DFT results

When triclinic Sn2TiGeO8 (P-1) is calculated with LDA (VWN) (remark: doubtful: it includes the strain energy of another functional's geometry), the energy of mixing from Sn3GeO8 and Ti3GeO8 in the C2/m structure is 13.04 meV/atom.